{"formula": "Nb2Si", "sg": "Pnma, No. 62", "xc": "DFT-r2SCAN", "remark": "metallic, and in good metals electrons carry most of the heat", "ratio of bulk modulus to shear modulus": 1.76, "longitudinal wave speed cL [km/s]": 6.94, "vt [km/s]": 3.94, "mean sound velocity vm [km/s]": 4.39, "Debye temperature [K]": 513, "minimum lattice thermal conductivity [W/mK]": 1.3}
{"formula": "SbSe2", "sg": "P-3m1, No. 164", "xc": "r²SCAN+rVV10", "remark": "metallic, and in good metals electrons carry most of the heat", "ratio of bulk modulus to shear modulus": 2.56, "longitudinal wave speed cL [km/s]": 2.91, "vt [km/s]": 1.47, "mean sound velocity vm [km/s]": 1.65, "Debye temperature [K]": 165, "minimum lattice thermal conductivity [W/mK]": 0.37}
{"formula": "La5SnTe4", "sg": "I4/m, No. 87", "xc": "r²SCAN+rVV10", "remark": "metallic, and in good metals electrons carry most of the heat", "ratio of bulk modulus to shear modulus": 1.97, "longitudinal wave speed cL [km/s]": 3.88, "vt [km/s]": 2.14, "mean sound velocity vm [km/s]": 2.38, "Debye temperature [K]": 218, "minimum lattice thermal conductivity [W/mK]": 0.43}
{"formula": "Y2Ga3Si2", "sg": "C2/m, No. 12", "xc": "DFT-r2SCAN", "remark": "metallic, and in good metals electrons carry most of the heat", "ratio of bulk modulus to shear modulus": 1.41, "longitudinal wave speed cL [km/s]": 5.39, "vt [km/s]": 3.25, "mean sound velocity vm [km/s]": 3.60, "Debye temperature [K]": 400, "minimum lattice thermal conductivity [W/mK]": 0.92}